{"formula": "Sb at the Σ17 (530)[001] symmetric tilt grain boundary in bcc Mo", "case": "one solute atom per 0.87 nm²", "xc": "RPBE", "remark": "only its sign in r2SCAN was checked against measurements", "change in Griffith work of interfacial separation per solute atom (Rice-Wang, negative if embrittling), solute at the energetically preferred site on either fracture surface [eV]": -2.48}
{"formula": "Ru substituting for Si at the coincidence interface of Si-terminated CoSi2(111) with Ti(0001)", "case": "one solute atom per 0.86 nm², matched at 7:12 surface cells, rotated by 10.9°, Ti strained by -2.2% and -2.2%", "xc": "RPBE", "remark": "the same calculation in r2SCAN missed its lab check; an idealized interface, with no sites tried inside the Ti; the partner has distorted; a lower, rearranged form isn't counted; the interface was relaxed in a higher electronic state; the conductor would break within itself first", "Rice-Wang embrittlement energy per solute atom, signed negative for embrittlers and positive for cohesion enhancers, solute ending up on the CoSi2 fracture surface [eV]": -0.69}
{"formula": "Co substituting for Cu at the coincidence interface of Al-terminated θ-CuAl2(001) with Ti(0001)", "case": "one solute atom per 1.08 nm², matched at 3:15 surface cells, rotated by 15°, Ti strained by 0.1% and -3.6%", "xc": "r2SCAN meta-GGA", "remark": "this method missed its lab check; an idealized interface, with no sites tried inside the Ti; the partner has distorted; the host has moments that may be an artifact; the interface was relaxed in a higher electronic state; the conductor would break within itself first; the fracture surfaces are metastable", "Rice-Wang embrittlement energy per solute atom, signed negative for embrittlers and positive for cohesion enhancers, solute ending up on the CuAl2 fracture surface [eV]": -0.10, "ΔW_sep/A, solute on the CuAl2 fracture surface [J/m^2]": -0.01}
{"formula": "Ag at the (11-23)[1-100] symmetric tilt grain boundary in hcp Ru", "case": "one solute atom per 0.83 nm²", "xc": "RPBE", "remark": "only its sign in r2SCAN was checked against measurements", "change in Griffith work of interfacial separation per solute atom (Rice-Wang, negative if embrittling), solute at the energetically preferred site on either fracture surface [eV]": -1.41}
{"formula": "interstitial N at the coincidence interface of Pnma NiSi(010) with Ta-terminated WC-type TaN(0001)", "case": "one solute atom per 1.42 nm², matched at 5:19 surface cells, rotated by 7.4°, TaN strained by 3.5% and -3%", "xc": "r2SCAN meta-GGA", "remark": "this method missed its lab check; an idealized interface, with no sites tried inside the TaN; the host has moments that may be an artifact; the conductor would break within itself first", "Rice-Wang embrittlement energy per solute atom, signed negative for embrittlers and positive for cohesion enhancers, solute ending up on the TaN fracture surface [eV]": -1.71, "ΔW_sep/A, solute on the TaN fracture surface [J/m^2]": -0.19}
{"formula": "Li segregant at the N-terminated Cu(111)/TiN(111) coincidence interface", "case": "one solute atom per 0.66 nm², matched at 4:3 surface cells, rotated by 30°, TiN strained by -2.4% and -2.4%", "xc": "RPBE", "remark": "the same calculation in r2SCAN missed its lab check; an idealized interface, with no sites tried inside the TiN", "free-surface minus interface segregation energy per solute atom (Rice-Wang, negative = embrittling), with the solute on the Cu fracture surface [eV]": 0.73}
{"formula": "Ti at the coherent Cu(111)–2 ML h-BN interface", "case": "one solute atom per 0.66 nm², matched at 1:1 surface cells, rotated by 0°, BN strained by 0.7% and 0.7%", "xc": "rev-vdW-DF2", "remark": "the same calculation in r2SCAN missed its lab check; an idealized interface, with no sites tried inside the BN; includes a transfer of charge that parted faces wouldn't have", "Rice-Wang embrittlement energy per solute atom, signed negative for embrittlers and positive for cohesion enhancers, solute ending up on the BN fracture surface [eV]": 4.26}
{"formula": "P substituting for Mo at the coincidence interface of tetragonal MoSi2(110) with N-terminated TiN(111)", "case": "one solute atom per 0.71 nm², matched at 4:9 surface cells, rotated by 0.1°, TiN strained by 0.9% and 0.6%", "xc": "DFT (PBEsol)", "remark": "the same calculation in r2SCAN missed its lab check; an idealized interface, with no sites tried inside the TiN; the fracture surfaces are metastable", "Rice-Wang embrittlement energy per solute atom, signed negative for embrittlers and positive for cohesion enhancers, solute ending up on the MoSi2 fracture surface [eV]": -3.37}
{"formula": "Nb at the coincidence interface of Cu(111) with N-terminated WC-type TaN(0001)", "case": "one solute atom per 0.66 nm², matched at 4:3 surface cells, rotated by 30°, TaN strained by -0.6% and -0.6%", "xc": "DFT (PBEsol)", "remark": "the same calculation in r2SCAN missed its lab check; an idealized interface, with no sites tried inside the TaN; may depend strongly on the coverage; the two sides sheared, so it depends on the coverage; the fracture surfaces are metastable", "Rice-Wang embrittlement energy per solute atom, signed negative for embrittlers and positive for cohesion enhancers, solute ending up on the TaN fracture surface [eV]": -0.79}
{"formula": "interstitial fluorine at the Σ3 symmetric tilt grain boundary with (111) boundary plane and [1-10] tilt axis in fluorite NiSi2", "case": "one solute atom per 0.88 nm²", "xc": "r2SCAN meta-GGA", "remark": "not checked against measurements", "change in Griffith work of interfacial separation per solute atom (Rice-Wang, negative if embrittling), solute at the energetically preferred site on either fracture surface [eV]": -2.52, "change in work of separation per area, solute in the most favourable surface site on either side of the fracture [J/m^2]": -0.46, "free surface segregation energy E_seg (bulk NiSi2 interstitial reference, solute in its lowest-energy site on either fracture surface, exothermic negative) [eV]": -4.16}
{"formula": "W at the fcc Cu Σ17(410)[001] symmetric tilt grain boundary", "case": "one solute atom per 0.79 nm²", "xc": "DFT (PBEsol)", "remark": "only its sign in r2SCAN was checked against measurements", "change in Griffith work of interfacial separation per solute atom (Rice-Wang, negative if embrittling), solute at the energetically preferred site on either fracture surface [eV]": 0.29}
{"formula": "Ga impurity at the coincidence-matched Cu(111)/Ta(110) (bcc) heterointerface", "case": "one solute atom per 0.78 nm², matched at 14:10 surface cells, rotated by 10.2°, Ta strained by 3.1% and -2.7%", "xc": "r2SCAN meta-GGA", "remark": "this method missed its lab check; an idealized interface, with no sites tried inside the Ta; the conductor would break within itself first", "free-surface minus interface segregation energy per solute atom (Rice-Wang, negative = embrittling), with the solute on the Ta fracture surface [eV]": 0.14, "change in the Griffith work of interfacial separation due to the solute (solute on the Ta fracture surface) [J/m^2]": 0.03}
{"formula": "F at the CSL interface of Ru(0001) with two graphene layers", "case": "one solute atom per 0.82 nm², matched at 13:16 surface cells, rotated by 13.9°, graphene strained by -1% and -1%", "xc": "rev-vdW-DF2", "remark": "the same calculation in r2SCAN missed its lab check; an idealized interface, with no sites tried inside the graphene", "free-surface minus interface segregation energy per solute atom (Rice-Wang, negative = embrittling), with the solute on the Ru fracture surface [eV]": -1.72}
{"formula": "Mn at the CSL interface of Rh(111) with two graphene layers", "case": "one solute atom per 0.81 nm², matched at 13:16 surface cells, rotated by 13.9°, graphene strained by -1.6% and -1.6%", "xc": "rev-vdW-DF2", "remark": "the same calculation in r2SCAN missed its lab check; an idealized interface, with no sites tried inside the graphene", "free-surface minus interface segregation energy per solute atom (Rice-Wang, negative = embrittling), with the solute on the Rh fracture surface [eV]": 0.17}
{"formula": "Zr segregated at the Σ5 (210)[001] symmetric tilt grain boundary in fcc Rh", "case": "one solute atom per 0.81 nm²", "xc": "RPBE", "remark": "only its sign in r2SCAN was checked against measurements", "change in Griffith work of interfacial separation per solute atom (Rice-Wang, negative if embrittling), solute at the energetically preferred site on either fracture surface [eV]": 0.30}